{"formula": "trigonal Ge2SbGaTe5", "sg": "No. 156", "case": "-0.8% isotropic strain within the (0001) plane", "xc": "rev-vdW-DF2", "average volume per atom [Å3/atom]": 28}
{"formula": "Cs2MnSe2", "sg": "Ibam", "xc": "PBEsol", "remark": "doubtful", "effective mass of electrons [m_0]": 6.46}